Simulation summary

According to r²SCAN, alpha-Ge3N4 has a volumetric mass density of 5.24 g/cc, a formation energy with respect to competing phases of -155 meV atom⁻¹ and a cohesive energy per atom of 4.56 eV atom⁻¹. In the lab, it shows a density of 5.25 g/cm³ (α). At the r²SCAN level, CrTiSi2 [Pnma, no. 62] shows a ΔEf of -0.48 eV atom⁻¹.